Computed values

- rhombohedral InGaSe$_{3}$ (indium gallium selenide) (R$\bar{3}$, rhombohedral): r2SCAN (remark: doubtful) electronic density of states near the Fermi level (within about 0.2 eV) 0.014 states/eV per atom
- tetragonal Li$_{2}$NbSe$_{2}$ (lithium niobium selenide) (P$\bar{4}$m2, tetragonal), P-4m2 order with 33% unlike pairs: MS2 electronic density of states near the Fermi level (within about 0.4 eV) 0.784 states/eV per atom